Simulation summary

1. Ge5Se5S (Cm): HSE06 (remark: doubtful: it includes the strain energy of another functional's geometry) formation energy per atom -0.12 eV/atom
2. FeAgCuO4 (Imma), neutral Fe-on-Ag antisite, 28-atom cell: PBEsol mean density of states in a window of roughly ±0.4 eV centred on E_F 0.505 states/eV per atom, near-E_F spin polarization -51.25 %, cell spin magnetic moment 11.01 Bohr magnetons, maximum spin magnetic moment on a single atom 3.429 Bohr magnetons
3. Ni2Cu7 (No. 189), Pd(Cu) center (13-fold site), x_Pd = 14.3%: r2SCAN lattice parameter a 6.951 Å, cell parameter along the c axis 2.520 Å, mean dopant-site bond length (CN = 13) 2.613 Å, change in average atomic volume 3.905 %
4. MgLa2Zn4In3 (C222), Cd substituting for In (4-fold site), 1 in 9: PET-MAD-S 1.6 (machine-learned potential) ΔE_sub 0.52 eV
5. TiCl3 (C2/c), sheet, 1 layer: r2SCAN+D3(BJ) total magnetic moment per atom 0.25 μB/atom
6. Ca2YAgSe4 (P2/m): B1WC atomic volume 24.2 Å³/atom
7. La2Ru2GeSi (No. 99), Al(Si) center, substituted fraction x = 1/4: PET-OMAD-S (machine-learned potential) ΔE_sub 1.00 eV
8. Ta4CN3 (No. 187), (11-20)-oriented surface, film 7.4 angstroms in thickness: r2SCAN+SOC work function Φ 4.56 eV